| crystal | space group | system | method | remark | result | measured |
|---|---|---|---|---|---|---|
| GaSBr | Pmmn, no. 59 | at the lattice parameters of CrSBr | rev-vdW-DF2 | doubtful | hole mass (harmonic mean over directions) 0.613 m_e | - |
| MgBi2TiO6 | R-3 | +3% biaxial strain in the (0001) plane | SevenNet-0+D3(BJ) (machine-learned potential) | - | energy relative to the unstrained cell 17.07 meV/atom; mean in-plane stress, positive in tension 6.975 GPa | - |
| ordered GaSe0.75S0.25 | R3m, no. 160 | - | PBE+D3(BJ) | - | volume 24 Å³ per atom | - |
| zinc-blende ZnSe | - | (001) in-plane biaxial strain of +2%, no out-of-plane cell relaxation | GW (G0W0 from PBE) | - | calculated smallest direct gap 2.112 eV | unstrained ZnSe (F-43m): band gap = 2.8 eV (0 K) |